Computed values

* Al6Ga2P7Sb (No. 8): PBE average bond length from Ga to its 4 closest atoms 2.424 Å, average bond length from Al to its 4 closest atoms 2.424 Å
* Al3GaP3As (No. 8): PBEsol average bond length from Ga to its 4 closest atoms 2.376 Å, average bond length from Al to its 4 closest atoms 2.392 Å